* Ba-Ag-In-Ga compound BaAg2InGa in Imm2, no. 44: r²SCAN ⟨q_Bader⟩(Ba) 1.28 e, ⟨q_Bader⟩(Ag) -0.46 e, ⟨q_Bader⟩(In) -0.07 e, ⟨q_Bader⟩(Ga) -0.30 e
* Co2FeGa in Fm-3m: r²SCAN ⟨q_Bader⟩(Co) -0.29 e, ⟨q_Bader⟩(Fe) 0.35 e, ⟨q_Bader⟩(Ga) 0.23 e
* MgGeF4 in C2, no. 5: r2SCAN+rVV10 ⟨q_Bader⟩(Mg) 1.80 e, ⟨q_Bader⟩(Ge) 1.52 e, ⟨q_Bader⟩(F) -0.83 e
* Cr-Au-Zn compound CrAu14Zn in Amm2, no. 38: r²SCAN ⟨q_Bader⟩(Cr) 0.97 e, ⟨q_Bader⟩(Au) -0.11 e, ⟨q_Bader⟩(Zn) 0.59 e
* La2I5 (lanthanum iodide) in P21/m, no. 11: r2SCAN+rVV10 ⟨q_Bader⟩(La) 1.66 e, ⟨q_Bader⟩(I) -0.66 e
* LaRh in Pnma: r²SCAN ⟨q_Bader⟩(La) 1.28 e, ⟨q_Bader⟩(Rh) -1.28 e
* Sr5Ca3Mn7TiO24 in Cm, no. 8: r2SCAN+U ⟨q_Bader⟩(Sr) 1.61 e, ⟨q_Bader⟩(Ca) 1.63 e, ⟨q_Bader⟩(Mn) 2.02 e, ⟨q_Bader⟩(Ti) 2.36 e, ⟨q_Bader⟩(O) -1.23 e
* Sr-Ca-Pd-Pt compound SrCa2Pd2Pt7 in R-3m, no. 166: r²SCAN ⟨q_Bader⟩(Sr) 1.45 e, ⟨q_Bader⟩(Ca) 1.43 e, ⟨q_Bader⟩(Pd) -0.18 e, ⟨q_Bader⟩(Pt) -0.56 e
* La2TaO4Cl3 in Pmmn, no. 59: r²SCAN ⟨q_Bader⟩(La) 2.22 e, ⟨q_Bader⟩(Ta) 2.96 e, ⟨q_Bader⟩(O) -1.28 e, ⟨q_Bader⟩(Cl) -0.76 e
* Ta4BC in P2/m, no. 10: r²SCAN ⟨q_Bader⟩(Ta) 0.93 e, ⟨q_Bader⟩(B) -1.76 e, ⟨q_Bader⟩(C) -1.98 e
* Hf-Cu-In compound Hf4Cu2In5 in P2/m, no. 10: r²SCAN ⟨q_Bader⟩(Hf) 1.21 e, ⟨q_Bader⟩(Cu) -1.10 e, ⟨q_Bader⟩(In) -0.53 e
* AsPO4 in P21/m, no. 11: r2SCAN+rVV10 ⟨q_Bader⟩(As) 1.99 e, ⟨q_Bader⟩(P) 3.88 e, ⟨q_Bader⟩(O) -1.47 e
* Cr-Mn-Rh-Al compound CrMnRh4Al2 in P4/mmm, no. 123: r²SCAN ⟨q_Bader⟩(Cr) 0.98 e, ⟨q_Bader⟩(Mn) 0.85 e, ⟨q_Bader⟩(Rh) -1.42 e, ⟨q_Bader⟩(Al) 1.92 e
* NaPm(SeO4)2 in I-4m2, no. 119: r²SCAN ⟨q_Bader⟩(Na) 0.91 e, ⟨q_Bader⟩(Pm) 2.36 e, ⟨q_Bader⟩(Se) 3.01 e, ⟨q_Bader⟩(O) -1.16 e
* Sc3Hf4NbN8 (scandium hafnium niobium nitride) in R-3m, no. 166: r²SCAN ⟨q_Bader⟩(Sc) 1.77 e, ⟨q_Bader⟩(Hf) 2.16 e, ⟨q_Bader⟩(Nb) 1.66 e, ⟨q_Bader⟩(N) -1.95 e
* TaV4Al3 in Pmmm: r²SCAN ⟨q_Bader⟩(Ta) -0.64 e, ⟨q_Bader⟩(V) 0.30 e, ⟨q_Bader⟩(Al) -0.18 e